Q: What does r2SCAN+rVV10//rev-vdW-DF2 give for HCOOH* dissociation into HCO* and OH* on O-precovered Mo(110) (10.7 O/nm²) (1.12 nm² cell) (remark: the same calculation in rev-vdW-DF2 missed its lab check on clean surfaces' barriers; the layer has a lower arrangement that the search missed; the barrier may be far too high, as the path may not begin at the reactant's lowest pose; counts from the reactant's rearranged layer; the top may be too high, as its layer is in a higher form than the reactant's)?
A: The activation energy of the reverse reaction from the separately adsorbed products is 2.53 eV and the ΔEa,app (covered − clean), with gas-phase reference states is 1.14 eV.